Simulation summary

When monoclinic Sr2BiCuTi2O9 [Cc, #9] is calculated with r2SCAN, the formation energy is -2.58 eV/atom.
When K7Ba8CuNb8S32 [P1] is calculated with HSEsol, the formation energy is -1.55 eV/atom.
When delafossite AgScO2 [R-3m, #166] is calculated with HSE06, the formation energy is -2.39 eV/atom.
When CaPt8 [I4/mmm] is calculated with r2SCAN, the formation energy is -0.25 eV/atom.